Within ωB97M-V/SMD//B3LYP-D4 with 12 explicit outer waters and a learned potential's vibrations, the aqueous conversion of [TiO(C2H4O2)2(H2O)3]²⁺ (octahedral, singlet, ligand bound by 2 carboxyl O, protonated at carboxyl O ×2) to [Ti(C2H3O2)(C2H4O2)(OH)(H2O)3]²⁺ (pentagonal bipyramidal, singlet, ligand bound by 3 carboxyl O, protonated at carboxyl O) (balanced by liquid water; ligand, in any protonation state: acetate) (remark: not checked against measurements; unsure by about 10 kJ/mol) is found to have a standard Gibbs energy difference (products − reactants) at 25 °C of 25.0 kJ/mol.

Within rev-vdW-DF2, Zr(cyclo[C(CH2)CHCHCHCH])(CH3O)(MeCp)(CH3) adsorbed on Si-terminated ZrSi2(021) (axes c < a < b) (remark: this method missed its lab check) is found to have an E_f (vs. Zr(s), CH4(g), H2O(g), H2(g)) of 10.25 eV.

An O atom (bonded to 4 In; 3.15 Å from the defect) at interstitial H (charge -1; as H on metal; nearest metals In at 2.0 Å, In at 2.1 Å, In at 2.4 Å, In at 2.8 Å and In at 3.3 Å) in amorphous In2O3 was studied in LAK on r2SCAN geometries (remark: such values missed their lab check; a learned potential made the glass; usually not the lowest form at this charge), where its ¹⁷O QCC (C_Q) equals -2.37 MHz.

initially bare tetragonal SrTiO3(001), SrO-ended, after replacing 0.8 O per nm² by S (1.21 nm² cell) was studied in r2SCAN+rVV10 (remark: from a provisional projection), where its mean ICOHP of the intact Ti–O back bonds before modification, for surface Ti bonded to 1 S of the added atoms equals -4.44 eV and its final-state average ICOHP of the unbroken back bonds to O of surface Ti atoms having 1 added S neighbours equals -4.98 eV.

Within r2SCAN+rVV10//rev-vdW-DF2, Mo(CH3C(O)CC(CH3)O)(acac) adsorbed on Mo(110) precovered with 11.4 O per nm² (1.75 nm² cell, acac: acetylacetonate) (remark: the same calculation in rev-vdW-DF2 missed its lab check on clean surfaces; the layer rearranges into a higher form than its reference, and a lower one may exist; an adsorbed state may be short-lived; the layer has a lower arrangement that the search missed) is found to have an E_f (vs. Mo(s), CH4(g), H2O(g), H2(g)) of 10.58 eV and an adsorption energy relative to that on the clean surface (positive = destabilized) of 4.17 eV.

An In atom (with a share of the trapped electrons; neighbours O at 2.09, 2.10, 2.21 and 2.29 Å; nearest metal In at 2.97 Å; 1.62 Å from the defect) at an O vacancy (charge 0; the missing O was bonded to 4 In; nearest metals In at 1.6 Å, In at 1.9 Å, In at 2.0 Å, In at 2.7 Å and In at 3.6 Å) in amorphous In-Ga-Zn oxide (In:Ga:Zn = 4:1:1) was studied in HSE06 on r2SCAN geometries (remark: such values missed their lab check, which had only other elements; a learned potential made the glass), where its ¹¹⁵In quadrupolar coupling constant C_Q equals -201 MHz and its EFG asymmetry parameter η equals 0.71.

initially bare WO3(001) (monoclinic phase), 5.5 O/nm² exchanged, 2 F in for every O out (1.08 nm² cell) was studied in RPBE//r2SCAN+rVV10 (remark: a rebuilt layer, which a real surface needn't reach), where its ΔV_vac relative to the unmodified surface, referenced to the bulk-like potential in the slab interior equals 0.90 eV.

Within r2SCAN+rVV10, the reaction B2H6(g) → BH3* + BH3(g) (dissociative adsorption; one BH3 stays on the Ga atom) at the two atoms of one dimer (bare Ge and bare Ga) on otherwise H-covered Ge(001) with a (2×1) reconstruction (2.56 nm² cell) (remark: the saddle covers only part of the step) is found to have a difference in zero-point energy between the transition state and the adsorbed state of -0.09 eV and a zero-point energy correction to the transition-state energy relative to the separated reactants of -0.06 eV.

Within rev-vdW-DF2, adsorbed SiI3CH3 splitting into adsorbed CH3 and SiI3 on tetragonal MoSi2(110) with Mo/Si termination (remark: this method missed its lab check; a much lower path may exist) is found to have a forward activation barrier from the adsorbed reactant of 1.82 eV and a transition-state energy relative to the gas-phase reactant of -1.10 eV.

Within r2SCAN+rVV10 on rev-vdW-DF2 geometries, an ordered monolayer of the carboxylic acid C13H26O2 (R-COOH → RCOO* + ½ H2, R = dodecyl) on unmodified copper (110) (4.46 molecules per nm², 2 per cell) (remark: not checked against measurements) is found to have a work function of the unfunctionalized surface of 4.56 eV.

Within r2SCAN+rVV10, a neutral In atom on Si's site in clean Si(001)-(2×1) terminated by a layer of P (2.36 nm² cell) (remark: includes a rearrangement of the surface) is found to have a mean length of the In atom's bonds to the host (in the third atomic layer (under a dimer row)) of 2.50 Å.

A defect pair of sodium substituting for zinc and lithium substituting for zinc in wurtzite ZnO in P63mc, No. 186 (charge -1, spin 1/2, about C1 symmetry, nucleus: Na with 4 O at 2.15 to 2.28 Å, part of the defect, 2.28 Å from the atom with the most spin) was studied in PBEsol on HSE06 geometries, where its ²³Na quadrupolar coupling constant C_Q equals 2.00 MHz and its spin density integrated over the atom's Voronoi cell equals 0.006 electrons.

Within HSE06 on r2SCAN geometries, an O atom (neighbours Ga at 1.89 Å (which has 5 O), Ga at 1.91 Å (3 O), Ga at 2.03 Å (5 O), Zn at 2.38 Å (5 O); 2.5 Å from the defect) at an O vacancy with two H 2.3 and 2.4 Å away (charge +1; as H2; the missing O was bonded to 3 Ga; the metals nearest to the vacant site are Ga at 1.7 Å, Ga at 2.6 Å, Ga at 2.8 Å, Ga at 2.9 Å and Ga at 3.4 Å) in amorphous gallium zinc oxide with an atomic Ga:Zn ratio of 5:1 (remark: a learned potential made the glass; this form is never the stable one in HSE06) is found to have a s contribution to the local spin moment in the PAW sphere of 0.007 electrons and an on-site p spin magnetisation within the PAW radius of 0.047 electrons.

Within ωB97M-V//r2SCAN+rVV10, the reaction Sn* + 4 F* + Ga(NMe2)3(g) → Sn vacancy + SnF3(NMe2)(g) + GaF(NMe2)2(g) at a top Sn atom (originally bonded to 5 O and 1 F) on fluorinated rutile SnO2(110), with 9.3 F per nm² (1.29 nm² cell) (remark: r2SCAN+rVV10 missed its lab check on which materials etch; sensitive to the slab's thickness) is found to have a net reaction energy per atom removed of 5.57 eV.

Within HSE06, cobalt substituting for lanthanum in hexagonal La2O3 (net spin 4 μB at charge 0 and 3 μB at charge -1) (remark: such values missed their lab check) is found to have a lattice relaxation energy in charge state 0, starting from the relaxed structure of charge state -1 of 1.29 eV, a S_HR in charge state 0, from the geometry of charge state -1 of 30, an effective phonon energy ħΩ in charge state 0, along the 0/-1 configuration coordinate of 39 meV, a lattice relaxation energy in charge state -1, starting from the relaxed structure of charge state 0 of 1.27 eV, a S_HR in charge state -1, from the geometry of charge state 0 of 32 and an effective phonon energy ħΩ in charge state -1, along the 0/-1 configuration coordinate of 35 meV.

the Rh(111)/wz-Zn0.67Mg0.33O(0001)/Rh(111) heterostructure under short-circuit conditions (8 cation planes thick, ordered alloy with zigzag chains of the rarer cation, fcc Rh strained to fit the film, abrupt single-domain model) was studied in RPBE on r2SCAN+rVV10 geometries (remark: the same calculation in r2SCAN+rVV10 missed its lab check; a band edge is near the Fermi level in r2SCAN+rVV10, so carriers may spill into the film; includes any change in the interface's bonding), where its switching-induced shift of the electron injection barrier (P away from minus toward the electrode) equals -0.56 eV.